Calculated properties

| Crystal | Space group | Case | Functional | Remark | Defect formation enthalpy ΔHf [eV] |
|---|---|---|---|---|---|
| In₃AgAu₃Pd₂ | P6̄2m, No. 189 | neutral indium-on-gold antisite, 27-atom cell, from the pure elements | GGA-PBEsol | doubtful | -0.09 |
| MoTiS₂Se₂ | Pm, No. 6 | neutral missing sulfur atom (site 2 of 4), 24-atom cell, from the pure elements | rVV10 | - | 3.48 |
| α-lithium nitridovanadate | - | neutral missing vanadium atom, 48-atom cell, from the pure elements | GGA-PBEsol | - | 12.42 |
| RhCaGe₂ | C2/m, No. 12 | neutral germanium-on-rhodium antisite, 32-atom cell, from the pure elements | GGA-PBEsol | - | 0.99 |